{"compound": "Mn₄Co₂GaSi", "space_group": "P4̄m2", "system": "(001) plane strained biaxially by +2.4%, remaining dimensions unchanged", "method": "MS-PBEl", "remark": "doubtful", "density of electronic states g(E) within roughly 0.2 eV on either side of the Fermi level [states/eV per atom]": 0.342, "spin polarization near EF [%]": 99.81, "largest atomic spin magnetic moment [μB]": 3.100}
{"compound": "NaHTe", "space_group": "P4/nmm", "method": "rev-vdW-DF2", "hole effective mass (harmonic mean over directions) [m₀]": 0.842, "median of the energy distribution of optical transitions [eV]": 5.199}